At the LAK on r2SCAN geometries level, an O atom (neighbours Zn at 1.95 Å (which has 4 O), Zn at 1.95 Å (4 O), In at 2.16 Å (5 O), In at 2.29 Å (4 O); 4.57 Å from the defect) at an O vacancy holding one H (charge 0; as H on metal; the missing O was bonded to 1 In, 1 Ga and 1 Zn; nearest metals Zn at 1.9 Å, In at 2.3 Å, Ga at 3.2 Å, In at 3.7 Å and In at 3.8 Å) in reduced-density amorphous InGaZnO4 (ρ = 5.24 g cm⁻³) (remark: not checked against measurements; a learned potential made the glass; it may ionize in a larger cell; this form is never the stable one in HSE06) shows a ¹⁷O Fermi contact term of -94.0 MHz, a ¹⁷O hyperfine tensor eigenvalue closest to zero of -93.0 MHz, a ¹⁷O hyperfine principal value (intermediate in magnitude) of -94.0 MHz and a ¹⁷O hyperfine coupling A_zz (largest-magnitude principal value) of -97.0 MHz.